Calculated properties

Crystal, Symmetry, System, Functional, Remark, Surface energy σ [J/m^2], experiment
(11-20) GaInO4Zn surface, R3m, d_slab = 4.9 Å, DFT (PBE), doubtful: it includes the strain energy of another functional's geometry, 1.14, -
(0001) beta-Ge3N4 surface, P6_3/m, d_slab = 6.2 Å, DFT (PBEsol), doubtful: it includes the strain energy of another functional's geometry, 2.07, -
In2PAs, P3m1, "(11-20) surface, 4.2 Å film", DFT (PBEsol), -, 0.48, -
(11-20) AlN3ScY surface, P3m1, d_slab = 9.5 Å, DFT (PBE), doubtful: it includes the strain energy of another functional's geometry, 1.81, -
NiAu, R-3m, "(10-10) surface, 4.9 Å film", MACE-MPA-0 (machine-learned potential), -, 1.02, -
(11-20) MoNaO2 surface, R-3m, d_slab = 8.5 Å, DFT (PBEsol), -, 1.26, -
(010) ordered NiGe0.5Si0.5 surface, P2_1/m, d_slab = 5.1 Å, DFT (PBE), doubtful: it includes the strain energy of another functional's geometry, 1.58, -
(11-20) L11 CuNi surface, -, d_slab = 6.2 Å, DFT (PBE), doubtful: it includes the strain energy of another functional's geometry, 2.00, -
(110) Ni2PdPt surface, Pmmm, d_slab = 6.5 Å, MACE-MPA-0 (machine-learned potential), -, 1.63, -
(11-20) InN surface, -, d_slab = 7.2 Å, DFT (PBEsol), doubtful: it includes the strain energy of another functional's geometry, 1.37, -
(010) O5Ta2 surface, Cmmm, d_slab = 6.5 Å, DFT (PBE), doubtful: it includes the strain energy of another functional's geometry, 0.60, -
(0001) C40 NbSi2 surface, P6_222, d_slab = 4.4 Å, DFT-LDA, doubtful: it includes the strain energy of another functional's geometry, 2.48, -
(0001) β-N4Si3 surface, -, d_slab = 7.3 Å, SCAN, doubtful: it includes the strain energy of another functional's geometry, 3.05, "N4Si3 (phase not stated): mean surface energy = 1.8 J/m² (powder, clean, not oxidised)"
PtPdSi, I-4m2, "(100) surface, 10.2 Å film", DFT (PBE), doubtful, 1.19, -
Zr3RuW2Si3, Amm2, "(010) surface, 6.1 Å film", DFT (PBE), -, 2.57, -
PbSnSeTe, R3m, "(11-20) surface, 4.4 Å film", PET-OMat-S (machine-learned potential), -, 0.15, -